{"formula": "tetragonal Ga2SbS4", "sg": "I4/m", "xc": "DFT (r2SCAN)", "near-Fermi-level density of states (DOS, window half-width ≈ 0.2 eV) [states/eV per atom]": 0.647}